DFT results

AgFeCrO5 (space group C2/c) / r2SCAN+rVV10 / magnetic moment: 0.00 Bohr magnetons per atom
Lu6FeSb2 (space group P-62m) / DFT (r2SCAN) / density: 9.93 g/cc / formation energy ΔE<sub>cp</sub> relative to the most competing phases: -19 meV per atom / cohesive energy per atom: 4.55 eV/atom / DOS at E<sub>F</sub>: 0.56 per eV per atom
triclinic PtBaKF<sub>7</sub> (space group P1) / G0W0 from HSE06 / smallest direct quasiparticle gap from G0W0 on top of HSE06: 7.63 eV / minimum direct gap minus fundamental gap (G0W0 on HSE06): 0.06 eV
trigonal EuB<sub>2</sub>O<sub>3</sub>F<sub>2</sub> (space group P321) / DFT-PBEsol / f → unoccupied band transition energy within Hubbard-I: 4.1 eV